Simulation summary

| Crystal | Case | Functional | Remark | Result |
|---|---|---|---|---|
| polar orthorhombic (Pca21) ZrO2 with Ba on 6.25% of the cation sites and compensating vacancies on 3.12% of the O sites | stress-free, one quasi-random Zr30Ba2O62 cell | r2SCAN+rVV10 | - | cell volume per cation 34.56 Å3; average polar distortion amplitude per anion, measured from the fluorite positions 0.295 Å |
| P42/nmc-phase Hf0.5Zr0.5O2 whose cation sites are 6.25% Gd and whose O sites are 1.56% vacant, the vacancies compensating the dopant | epitaxial constraint: polar phase (111), biaxial strain +3%, orientation of lowest energy for this phase, 1 SQS, Hf15Zr15Gd2O63 | r2SCAN+rVV10 | the tetragonal cell is distorted, and is tetragonal only on average | cell volume per cation 34.60 Å3; mean biaxial stress (tension positive) 5.2 GPa |
| wurtzite GaN with 33.3% Y on the cation sublattice | (0001) epitaxial film, -1% biaxial strain, alloy modeled by one Ga32Y16N48 SQS | r2SCAN+rVV10 | - | cell volume per cation 26.24 Å3; c/a axial ratio 1.592; mean dimensionless internal parameter, u 0.3849; mean biaxial stress (tension positive) -2.3 GPa |
| Al-doped monoclinic HfO2 (P21/c) with Al on 12.5% of cation sites and charge-compensating vacancies on 3.12% of O sites | epitaxial constraint: polar phase (111), biaxial strain +2%, orientation of lowest energy for this phase, 1 SQS, Hf28Al4O62 | r2SCAN+rVV10 | the monoclinic phase is strongly distorted | cell volume per cation 35.06 Å3; mean biaxial stress (tension positive) 5.2 GPa |
| Al-doped monoclinic ZrO2 (P21/c) with Al on 6.25% of cation sites and charge-compensating vacancies on 1.56% of O sites | epitaxial constraint: polar phase (111), biaxial strain +2%, orientation of lowest energy for this phase, 1 SQS, Zr30Al2O63 | r2SCAN+rVV10 | - | cell volume per cation 33.61 Å3; mean biaxial stress (tension positive) -2.1 GPa |
| wurtzite AlN with In on 16.7% of the cation sites, with the dopants filling whole columns along c | stress-free, Al40In8N48 cell | r2SCAN+rVV10 | - | cell volume per cation 22.19 Å3; c/a axial ratio 1.604; mean dimensionless internal parameter, u 0.3816 |
| rock salt GaN with Zn on 16.7% of the cation sites and Hf on 16.7% of the cation sites | stress-free, one quasi-random Ga32Zn8Hf8N48 cell | r2SCAN+rVV10 | - | cell volume per cation 19.92 Å3 |
| ZrO2 in the polar orthorhombic Pca2_1 structure with Al replacing 3.12% and Gd replacing 3.12% of the cations, charge-balanced by vacancies on 1.56% of the O sites | 0 GPa, one Zr30AlGdO63 quasirandom supercell, spatially uniform +P to −P switching, tetragonal pathway | r2SCAN+rVV10 | 4f levels left out | transition-state volume per cation 34.11 Å3; computed band gap Eg (at the transition state) 4.30 eV |
| Be/O co-substituted wurtzite Al0.75Sc0.25N (8.33% of cation sites Be, 8.33% of anion sites O) | fully relaxed Al32Sc12Be4N44O4 supercell, one special quasi-random structure | r2SCAN+rVV10 | - | cell volume per cation 22.18 Å3; c/a axial ratio 1.539; mean dimensionless internal parameter, u 0.3886 |
| polar orthorhombic (Pca21) ZrO2 with Mg on 3.12% of the cation sites and compensating vacancies on 1.56% of the O sites | (001) film at +2% biaxial strain, one quasi-random Zr31MgO63 cell, uniform polarization reversal with the polar and spacer layers swapping roles | r2SCAN+rVV10 | - | transition-state volume per cation 35.00 Å3; computed band gap Eg (at the transition state) 4.04 eV |
| Sc-doped wurtzite GaN with Sc on 33.3% of cation sites, confined to alternate (0001) planes | no applied stress or strain, modeled with a Ga32Sc16N48 cell | r2SCAN+rVV10 | - | cell volume per cation 24.57 Å3; c/a axial ratio 1.587; mean dimensionless internal parameter, u 0.3838 |
| wurtzite GaN with 16.7% Lu on the cation sublattice | (0001) film, equibiaxial strain 0%, one SQS realization (Ga40Lu8N48), lowest unconstrained path found for polarization switching in 48 f.u. | r2SCAN+rVV10 | - | transition-state volume per cation 24.45 Å3; c/a ratio in the transition-state geometry 1.622; computed band gap Eg (at the transition state) 2.19 eV |
| HfO2:Si in the polar orthorhombic phase at 6.25% cation substitution, the dopants filling adjacent (010) cation planes in turn | stress-free Hf30Si2O64 supercell, uniform polarization switching with interchange of the polar and nonpolar layers | r2SCAN+rVV10 | - | transition-state volume per cation 33.09 Å3; computed band gap Eg (at the transition state) 5.02 eV |
| wurtzite AlN with 16.7% Lu on the cation sublattice | (0001) film, equibiaxial strain -3%, one SQS realization (Al40Lu8N48), lowest unconstrained path found for polarization switching in 48 f.u. | r2SCAN+rVV10 | - | transition-state volume per cation 22.14 Å3; c/a ratio in the transition-state geometry 1.699; computed band gap Eg (at the transition state) 3.66 eV |
| rock salt Al0.75Sc0.25N with Ca on 18.8% of the cation sites and compensating vacancies on 6.25% of the N sites | stress-free, one quasi-random Al27Sc12Ca9N45 cell | r2SCAN+rVV10 | - | cell volume per cation 21.62 Å3 |
| ZrO2:Sr (Pca2₁, 3.12% cation-site substitution, 1.56% of O sites vacant for charge balance) | (111) film, equibiaxial strain +1%, one SQS realization (Zr31SrO63), lowest unconstrained path found for polarization switching in 32 f.u. | r2SCAN+rVV10 | - | transition-state volume per cation 34.34 Å3; computed band gap Eg (at the transition state) 4.40 eV |
| wurtzite-structure ZnO containing 16.7 at.% sodium and 16.7 at.% gallium relative to total cations | fully relaxed Zn32Na8Ga8O48 supercell, one special quasi-random structure | r2SCAN+rVV10 | - | cell volume per cation 24.23 Å3; c/a axial ratio 1.595; mean dimensionless internal parameter, u 0.3820 |
| antipolar orthorhombic (Pbca) ZrO2 with Ge on 6.25% of the cation sites, with the dopants filling adjacent cation planes in turn, normal to the polar phase's c axis | stress-free, Zr30Ge2O64 cell | r2SCAN+rVV10 | - | cell volume per cation 33.29 Å3 |
| wurtzite Al0.75Sc0.25N with 8.33% Lu on the cation sublattice | fully relaxed Al32Sc12Lu4N48 supercell, one special quasi-random structure | r2SCAN+rVV10 | - | cell volume per cation 23.31 Å3; c/a axial ratio 1.533; mean dimensionless internal parameter, u 0.3950 |
| Nb,N-codoped polar orthorhombic ZrO2 (Pca2₁) with Nb on 3.12% of cation sites and N on 1.56% of anion sites | 0 GPa, one Zr31NbO63N quasirandom supercell, spatially uniform +P to −P switching, cross-plane oxygen motion through Pbcm | r2SCAN+rVV10 | - | transition-state volume per cation 33.02 Å3; computed band gap Eg (at the transition state) 3.69 eV |
| ZrO2, polar orthorhombic Pca21 structure, O sublattice 1.56% vacant with no charge compensation | (001) film, biaxial misfit strain 0%, Zr32O63 computational cell | r2SCAN+rVV10 | - | cell volume per cation 33.84 Å3; average polar distortion amplitude per anion, measured from the fluorite positions 0.297 Å; mean biaxial stress (tension positive) 0.0 GPa |
| Hf0.5Zr0.5O2:Sc (Pca2₁, 6.25% cation-site substitution, 1.56% of O sites vacant for charge balance) | (111) film, equibiaxial strain -1%, one SQS realization (Hf15Zr15Sc2O63), lowest unconstrained path found for polarization switching in 32 f.u. | r2SCAN+rVV10 | - | transition-state volume per cation 33.69 Å3; computed band gap Eg (at the transition state) 4.21 eV |
| ZrO2:Ce (Pca2₁, Ce on 6.25% of cation sites) | epitaxial constraint: polar phase (001), biaxial strain -3%, orientation of lowest energy for this phase, 1 SQS, Zr30Ce2O64 | r2SCAN+rVV10 | - | cell volume per cation 33.85 Å3; mean biaxial stress (tension positive) -4.9 GPa |
| Hf0.5Zr0.5O2:Ga (Pca2₁, 12.5% cation-site substitution, 3.12% of O sites vacant for charge balance) | unstressed, one Hf14Zr14Ga4O62 SQS, +P to −P along the lowest unconstrained path located, 32 f.u. switched | r2SCAN+rVV10 | - | transition-state volume per cation 33.13 Å3; computed band gap Eg (at the transition state) 4.00 eV |
| polar orthorhombic (Pca21) Hf0.5Zr0.5O2 with Ge on 6.25% of the cation sites and uncompensated vacancies on 3.12% of the O sites | stress-free, one quasi-random Hf15Zr15Ge2O62 cell | r2SCAN+rVV10 | - | cell volume per cation 33.66 Å3; average polar distortion amplitude per anion, measured from the fluorite positions 0.239 Å |
| nitrogen-doped ZrO2, monoclinic P21/c polymorph, 3.12% anion-site substitution, 1.56% of O sites vacant as compensation | Zr32O61N2 cell, energetically most favorable orientation of this phase when held to the polar phase's (001) plane at +2% equibiaxial strain | r2SCAN+rVV10 | - | cell volume per cation 35.30 Å3; mean biaxial stress (tension positive) 0.0 GPa |
| zinc blende AlN with Ca on 8.33% of the cation sites and O on 8.33% of the anion sites | stress-free, one quasi-random Al44Ca4N44O4 cell | r2SCAN+rVV10 | - | cell volume per cation 21.65 Å3 |
| HfO2:Ca (Pca2₁, 3.12% cation-site substitution, 1.56% of O sites vacant for charge balance) | epitaxial constraint: polar phase (111), biaxial strain -1%, orientation of lowest energy for this phase, 1 SQS, Hf31CaO63 | r2SCAN+rVV10 | - | cell volume per cation 32.91 Å3; mean biaxial stress (tension positive) -3.9 GPa |
| B1-phase Al0.75Sc0.25N with B occupying 4.17% of cation sites | fully relaxed Al34Sc12B2N48 supercell, one special quasi-random structure | r2SCAN+rVV10 | - | cell volume per cation 18.20 Å3 |
| wurtzite AlN with 25% In on the cation sublattice | zero stress, single Al36In12N48 SQS, homogeneous polarization switching via the nonpolar h-BN-like phase | r2SCAN+rVV10 | - | transition-state volume per cation 21.95 Å3; c/a ratio in the transition-state geometry 1.301; computed band gap Eg (at the transition state) 2.26 eV |
| Sc,Ta-codoped polar orthorhombic Hf0.5Zr0.5O2 (Pca2₁) with 12.5% Sc and 12.5% Ta on the cation sites | 0 GPa, one Hf12Zr12Sc4Ta4O64 quasirandom supercell, spatially uniform +P to −P switching, cross-plane oxygen motion through Pbcm | r2SCAN+rVV10 | - | transition-state volume per cation 32.31 Å3; computed band gap Eg (at the transition state) 3.99 eV |
| Hf0.5Zr0.5O2:Ce (Pca2₁, Ce on 6.25% of cation sites) | epitaxial constraint: polar phase (001), biaxial strain +2%, orientation of lowest energy for this phase, 1 SQS, Hf15Zr15Ce2O64 | r2SCAN+rVV10 | - | cell volume per cation 34.76 Å3; mean biaxial stress (tension positive) 6.2 GPa |